First-principles data

one Re atom on suspended graphene containing a single C vacancy was studied in rev-vdW-DF2 on r2SCAN+rVV10 geometries (remark: not checked against measurements; assumes that the spin changes freely; leaving the opening costs more), where its permeation barrier across the sheet, referenced to the landing site equals 3.82 eV. Within HSE06, a Ge dangling bond (backed by three Ge) near the interface of GeO2 on Ge(001) (0.8 Å into the Ge from interface 1) (remark: one site in one model; shallow levels aren't counted) is found to have a stable charge state at the Ge VBM of 0.00 e and a thermodynamically stable charge state for E_F at the Ge CBM of -1 e.